Simulation summary

MACE-MPA-0 (machine-learned potential) run on thallium iodide, sheet, biaxial strain ε∥ = +1.5% finished: strain-induced change in total energy = 2.189 meV atom⁻¹, average in-plane stress σ2D (+ tensile, − compressive) = 0.354 N/m
DFT-PBE run on ordered In0.5Ga0.5AlO3 (Cm), +1% uniaxial strain parallel to [100] finished: strain-induced change in total energy = 0.325 meV atom⁻¹, σ (uniaxial, tension positive) = 1.072 GPa
MACE-MPA-0 (machine-learned potential) run on sodium oxide (Fm-3m), +3% shear deformation between [001] and [110] finished: strain-induced change in total energy = 0.826 meV atom⁻¹, τ = 0.606 GPa
PET-MAD-S 1.6+D3(BJ) (machine-learned potential) run on HfSi5N8 (Pm), +2.4% biaxial strain in the (001) plane finished: strain-induced change in total energy = 14.22 meV atom⁻¹, average in-plane stress (tensile positive) = 8.054 GPa
DFT-PBE run on ordered RuGe0.75Si0.25 (R3), -1.5% biaxial strain parallel to (0001) finished: strain-induced change in total energy = 8.091 meV atom⁻¹, average in-plane stress (tensile positive) = -5.995 GPa
PET-OMAD-S (machine-learned potential) run on A15 Mo3Si (Pm-3n), +1.5% shear strain between [110] and [001] finished: strain-induced change in total energy = 1.161 meV atom⁻¹, τ = 1.723 GPa
PET-OMat-S (machine-learned potential) run on Ba2CrMnO6 (P-3m1), -1% biaxial strain parallel to (0001) finished: strain-induced change in total energy = 1.785 meV atom⁻¹, average in-plane stress (tensile positive) = -2.026 GPa
DFT-PBEsol run on HfTa2Nb2C5 (Cm), +1.6% biaxial strain parallel to (001) (remark: doubtful) finished: strain-induced change in total energy = 12.34 meV atom⁻¹